{"formula": "orthorhombic boron nitride", "sg": "Fmm2, orthorhombic", "case": "+3% biaxial strain in the (010) plane", "xc": "HSE06@PBE", "calculated VBM–CBM gap [eV]": 4.44, "observed": "unstrained BN (hexagonal, P63/mmc): band gap = 5.97 eV (single crystal)"}